According to PBEsol on HSE06 geometries, the N_O–Ge_La complex in A-La2O3 (charge +1, spin 1/2, on the O site with 4 La at a mean 2.39 Å, about C1 symmetry, nucleus: La with 7 O at 2.34 to 2.88 Å and 1 N at 3.04 Å, 3.04 Å from the atom with the most spin) (remark: this charge is never the stable one; the isotropic part lacks core polarization) has an isotropic ¹³⁹La hyperfine coupling a of -13.0 MHz and an axial ¹³⁹La hyperfine coupling b (A∥ = a + 2b) of -0.34 MHz.
At the RPBE level, cubic GaN (F-43m, no. 216) (stretched along [110], otherwise unconstrained) (remark: not checked against measurements) shows an engineering tensile strain at the peak stress of 27.5 %.
At the RPBE//rev-vdW-DF2 level, the reaction Ru(C6H6)(chd)* → Ru(cyclo[CCHCHCHCHCH])(chd)* + H* on Al-terminated RuAl(100) precovered with 16.1 H per nm² (1.61 nm² cell, chd: 1,3-cyclohexadiene) (remark: the barrier may be too high, as the path starts above the reactants' lowest state; it binds differently on the clean surface) shows an energy of the transition state less that on the clean surface, both relative to the gas of -0.20 eV.
At the ωB97X-D3(BJ) level, gaseous TiCl4(PH3)⁻ (doublet, in loosely held pieces, anion of: tetrachloro(phosphine)titanium) shows a zero-point energy of 0.820 eV.
At the r²SCAN with semicore states level, an O atom (bonded to 1 Ga and 3 Zn at 1.84 to 2.14 Å) in amorphous gallium-zinc oxide (1:2 Ga:Zn) (defect-free, melt-quenched sample 7) (remark: such values missed their lab check; a learned potential made the glass; the sign means little, as η is near 1) shows a quadrupole coupling C_Q of ¹⁷O of 3.81 MHz.
According to DD-r²SCAN, the V_O–Hf_Ga complex in monoclinic Ga2O3 (on the 6-fold O-coordinated Ga site (mean Ga–O 2.00 Å) and the 4-fold Ga-coordinated O site (mean O–Ga 2.01 Å), magnetic moment 1 μB in the +2 charge state and 0 μB in the +1 state, metastable configuration for charges +2 and +1) (remark: one charge is never the lowest (negative U); the pair isn't bound at some charges) has a transition level above valence band (+2/+1) of 3.08 eV and a transition level below conduction band (+2/+1) of 2.46 eV.
At the transition-state theory on r²SCAN+rVV10 level, one Ag adatom on strained Ru(0001) (εxx = εyy = +3%) (remark: not checked against measurements; only a scale, as the barrier is under 3 kT) shows a rate per path of hopping in the easiest direction (100 °C) of 1e+11 s⁻¹, a rate per path of hopping in the easiest direction (250 °C) of 2.1e+11 s⁻¹ and a rate per path of hopping in the easiest direction (400 °C) of 3.1e+11 s⁻¹.
At the transition-state theory on RPBE with r²SCAN+rVV10's prefactor level, In_1 on W(100) (remark: the same calculation in r2SCAN+rVV10 missed its lab check on barriers) shows a rate per path of hopping in the second easiest direction (25 °C) of 0.0042 s⁻¹, a rate per path of hopping in the second easiest direction (100 °C) of 4.2 s⁻¹, a rate per path of hopping in the second easiest direction (250 °C) of 11000 s⁻¹ and a rate per path of hopping in the second easiest direction (400 °C) of 910000 s⁻¹.